Simulation summary

Within GW (G₀W₀@r2SCAN), CsLi2ScO3 (space group Ama2) is found to have a calculated band gap of 5.84 eV.
Sr3LaZnRuO8 (space group Amm2) was studied in r2SCAN, where its maximum local moment m<sub>max</sub> equals 1.52 μ_B, its volume magnetization μ<sub>0M</sub> equals 0.00 T and its FM stabilisation energy against the most favourable competing order equals -12 meV per magnetic atom.
Within vdW-DF3-opt2, Nb4Si2S8Cl3F3 (space group R3m) is found to have a calculated band gap of 0.00 eV.
Within a learned potential (on structures that it relaxed and DFT didn't), ZnO (space group F-43m) (ion: O, by: vacancy, directions: 1) is found to have a MLIP migration energy for vacancy-mediated O diffusion along the most favorable pathway of 1.47 eV.
Within r2SCAN+U, Cs<sub>2</sub>MnAs<sub>2</sub>O<sub>6</sub> (space group P2<sub>1</sub>) is found to have a magnetization M of 0.00 μ_B/atom.
Within r2SCAN, Nb<sub>7</sub>Mo<sub>2</sub>O<sub>9</sub> (space group P4/mmm) is found to have a ρ of 7.38 g/cc, a cohesion energy of 6.59 eV/atom and a DOS at the Fermi level of 0.278 per eV per atom.
Within r2SCAN, Ba<sub>3</sub>Cu<sub>4</sub>P<sub>2</sub> (01-13) (space group P-3m1) is found to have a r²SCAN adsorption energy E<sub>ads</sub> of molecularly adsorbed NH<sub>3</sub> of -0.71 eV.
Within r2SCANh, Ti<sub>2</sub>TaP<sub>6</sub>SeO<sub>24</sub> (space group R3) is found to have a magnetization M of 0.00 μ_B/atom.
Sc3Ga4Al7 (space group C2/m) was studied in r2SCAN, where its ρ equals 4.16 g/cc, its energy above the lowest-energy combination of other phases equals 45 meV/atom, its cohesion energy equals 3.85 eV/atom and its DOS at the Fermi level equals 0.40 per eV per atom.
Within r2SCAN, Ag2Pt3HfSe6 (space group Cm) is found to have an E<sub>form</sub> of -0.63 eV/atom.
Mg<sub>4</sub>Al<sub>6</sub>Te<sub>13</sub> (space group I-43m) was studied in r2SCAN+rVV10, where its average volume per atom equals 36.7 A^3/atom.
HgBe<sub>7</sub>Te<sub>8</sub> (space group P-42m) was studied in r2SCAN, where its largest squared coupling factor of the thickness-shear mode equals 0.7 %, its maximum e<sub>31</sub>,f equals 0.17 C m⁻² and its maximum piezoelectric energy-harvesting FOM (e<sub>31</sub>,f)²/(ε_0ε_r) equals 0.3 GPa.
Within r2SCAN, La<sub>8</sub>O<sub>8</sub>NS<sub>2</sub>F (space group P2/m) is found to have an average volume per atom of 18.3 A^3/atom.
The (301) surface of orthorhombic GeS (space group Pnma) was studied in r2SCAN, where its surface formation energy equals 0.21 J m⁻².
Within r2SCAN, Li<sub>4</sub>Zr<sub>9</sub>N<sub>12</sub> (space group C2/m) is found to have a bulk modulus K of 179 GPa.
Within r2SCAN+rVV10, Rb3ScBr6 (space group P21/c) is found to have an average volume per atom of 34.4 A^3/atom.
Within r2SCAN+D4, the (001) surface of LuTe3 (space group P-1) is found to have an E<sub>vac</sub> − E<sub>F</sub> of 6.22 eV.
A (100)-oriented surface of Sc₂HgSe₄ (space group Fd-3m) was studied in r2SCAN, where its surface formation energy equals 0.47 J m⁻².
Li5Ba6Cu5MgGe4Si2S24 (space group P1) was studied in r2SCAN, where its modulus of rigidity (G) equals 27 GPa and its elastic modulus equals 67 GPa.
Within HSE06, Ac<sub>2</sub>SiF<sub>2</sub> (space group P-3m1) is found to have a calculated lowest direct bandgap of 0.89 eV and a calculated energy gap including spin-orbit interaction of 0.71 eV.
Within r2SCAN, ZrTiN2 (space group R-3m) is found to have a bulk modulus K of 270 GPa.
Rh3PdBe3 (space group I4mm) was studied in r2SCAN, where its modulus of rigidity (G) equals 101 GPa and its elastic modulus equals 262 GPa.
Ni9AlSi2 (space group P-3m1) was studied in r2SCAN, where its average volume per atom equals 10.6 A^3/atom.
Within r2SCAN, BaSrBiTaO<sub>6</sub> (space group Pc) is found to have a calculated band gap of 3.03 eV.
Within HSE06, Li2TiN2 (space group P42/nmc) is found to have a calculated band gap of 2.85 eV.
Within r2SCAN+rVV10, CuHg<sub>2</sub>Be<sub>2</sub>InTe<sub>6</sub> (space group C2) is found to have an E<sub>form</sub> of -0.30 eV/atom.
Within r2SCAN+rVV10, LiCd2AlS4 (space group P21) is found to have a magnetization M of 0.00 μ_B/atom.
Tm<sub>4</sub>Y<sub>3</sub>P<sub>3</sub>S<sub>6</sub> (2-1-12) (space group P31m) (against: TiO2) was studied in r2SCAN+rVV10 (remark: 4f levels left out), where its ionization potential (semilocal DFT) equals 4.84 eV and its electron affinity (semilocal DFT) equals 4.11 eV.
K<sub>2</sub>ZrO<sub>3</sub> (space group Pnma) was studied in r2SCAN, where its calculated lowest direct bandgap equals 4.37 eV.
When RuO2 (P42/mnm) is measured, the density is 7 g/cm³ and the cohesive energy is 5.02 eV per atom (heats of formation). Within r2SCAN, rutile RuO<sub>2</sub> is found to have a ρ of 7.03 g/cc, a cohesion energy of 5.19 eV/atom and a DOS at the Fermi level of 0.38 per eV per atom.
Within r2SCAN, Ti<sub>2</sub>FeCo<sub>3</sub>GaGe (010) (space group Cmme) is found to have a surface formation energy of 2.15 J m⁻².
Within r2SCAN+rVV10, RbGaSe3 (space group C2/m) is found to have a ρ of 4.23 g/cc, an energy above the lowest-energy combination of other phases of 59 meV/atom and a cohesion energy of 3.25 eV/atom.